NbO(AsO4) (P4/n) by r²SCAN → theoretical density 4.68 g/cm^3, energy above the convex hull of competing phases -49 meV atom⁻¹, crystal binding energy relative to isolated atoms 5.47 eV per atom
hexagonal SrCdSn (P-62m, hexagonal) by r²SCAN → theoretical density 6.04 g/cm^3, energy above the convex hull of competing phases 34 meV atom⁻¹, crystal binding energy relative to isolated atoms 2.64 eV per atom, DOS at the Fermi level 0.13 per eV per atom
hexagonal NeHfCl₃ (P6₃/mmc, hexagonal) by r²SCAN → theoretical density 3.66 g/cm^3, energy above the convex hull of competing phases 36 meV atom⁻¹, crystal binding energy relative to isolated atoms 3.63 eV per atom, DOS at the Fermi level 0.04 per eV per atom
hexagonal ordered W₀.₂₅Mo₀.₇₅C (P-6m2, hexagonal) by r²SCAN → theoretical density 10.42 g/cm^3, energy above the convex hull of competing phases 1 meV atom⁻¹, crystal binding energy relative to isolated atoms 7.08 eV per atom, DOS at the Fermi level 0.19 per eV per atom
orthorhombic Ta₂MoH₂ (Imm2, orthorhombic) by r²SCAN → theoretical density 13.50 g/cm^3, crystal binding energy relative to isolated atoms 5.39 eV per atom, DOS at the Fermi level 0.263 per eV per atom
cubic La₃YO₄F₄ (P-43m, cubic) by r²SCAN → theoretical density 5.92 g/cm^3, energy above the convex hull of competing phases 70 meV atom⁻¹, crystal binding energy relative to isolated atoms 6.67 eV per atom
orthorhombic ZrTi₂O (Cmmm, orthorhombic) by r²SCAN → theoretical density 5.67 g/cm^3, energy above the convex hull of competing phases -41 meV atom⁻¹, DOS at the Fermi level 0.56 per eV per atom
rhombohedral La₂N (R-3m, rhombohedral) by r²SCAN → theoretical density 6.07 g/cm^3, energy above the convex hull of competing phases 25 meV atom⁻¹, crystal binding energy relative to isolated atoms 5.23 eV per atom, DOS at the Fermi level 0.48 per eV per atom
cubic RuHg₃ (Pm-3m, cubic) by r²SCAN → theoretical density 15.66 g/cm^3, energy above the convex hull of competing phases 408 meV atom⁻¹, crystal binding energy relative to isolated atoms 1.51 eV per atom, DOS at the Fermi level 0.28 per eV per atom
monoclinic Pb₂HgO₃ (C2/c, monoclinic) by r2SCAN+rVV10 → theoretical density 9.25 g/cm^3, crystal binding energy relative to isolated atoms 3.57 eV per atom
NaBC (P63/mmc) by r²SCAN → theoretical density 2.68 g/cm^3, energy above the convex hull of competing phases 24 meV atom⁻¹, crystal binding energy relative to isolated atoms 5.08 eV per atom
trigonal MgAlTe₂Br (P3m1, trigonal) by r2SCAN+rVV10 → theoretical density 4.31 g/cm^3, energy above the convex hull of competing phases 51 meV atom⁻¹, crystal binding energy relative to isolated atoms 3.35 eV per atom
Ca2ZnPN (P4/mmm) by r²SCAN → theoretical density 3.53 g/cm^3, energy above the convex hull of competing phases 148 meV atom⁻¹, crystal binding energy relative to isolated atoms 3.68 eV per atom, DOS at the Fermi level 0.05 per eV per atom
orthorhombic Li₃TiO₃F (Pmn2₁, orthorhombic) by r²SCAN → theoretical density 2.59 g/cm^3, energy above the convex hull of competing phases 127 meV atom⁻¹, crystal binding energy relative to isolated atoms 5.17 eV per atom
hexagonal Th₃Pd₅ (P-62m, hexagonal) by r²SCAN → theoretical density 11.65 g/cm^3, energy above the convex hull of competing phases -9 meV atom⁻¹, crystal binding energy relative to isolated atoms 5.68 eV per atom, DOS at the Fermi level 0.54 per eV per atom
cubic LiAuGe (F-43m, cubic) by r²SCAN → theoretical density 8.46 g/cm^3, energy above the convex hull of competing phases 95 meV atom⁻¹, crystal binding energy relative to isolated atoms 3.24 eV per atom, DOS at the Fermi level 0.40 per eV per atom
trigonal Zr₂NI₂ (P-3m1, trigonal) by r2SCAN+rVV10 → theoretical density 6.66 g/cm^3, energy above the convex hull of competing phases 138 meV atom⁻¹, crystal binding energy relative to isolated atoms 5.23 eV per atom, DOS at the Fermi level 0.34 per eV per atom
tetragonal Lu₂RuZn (P4/mmm, tetragonal) by r²SCAN → theoretical density 10.96 g/cm^3, energy above the convex hull of competing phases -19 meV atom⁻¹, crystal binding energy relative to isolated atoms 4.60 eV per atom, DOS at the Fermi level 0.56 per eV per atom
Li2Pt2B (P4/mbm) by r²SCAN → theoretical density 10.15 g/cm^3, energy above the convex hull of competing phases -78 meV atom⁻¹, crystal binding energy relative to isolated atoms 4.77 eV per atom, DOS at the Fermi level 0.16 per eV per atom
tetragonal Mn₂ZnGa (I4/mmm, tetragonal) by r²SCAN → theoretical density 7.24 g/cm^3
ScSiB3O8 (P21/c) by r²SCAN → theoretical density 3.33 g/cm^3
cubic trisodium yttrium hexafluoride (Fm-3m, cubic) by r2SCAN+rVV10 → theoretical density 2.86 g/cm^3, energy above the convex hull of competing phases 248 meV atom⁻¹, crystal binding energy relative to isolated atoms 4.68 eV per atom
Zn8BN (P3m1) by r²SCAN → theoretical density 6.51 g/cm^3, energy above the convex hull of competing phases 33 meV atom⁻¹, crystal binding energy relative to isolated atoms 2.52 eV per atom, DOS at the Fermi level 0.15 per eV per atom
rhombohedral Rb₃Au₄ (R-3m, rhombohedral) by r2SCAN+rVV10 → theoretical density 8.33 g/cm^3, energy above the convex hull of competing phases 103 meV atom⁻¹, crystal binding energy relative to isolated atoms 2.71 eV per atom, DOS at the Fermi level 0.22 per eV per atom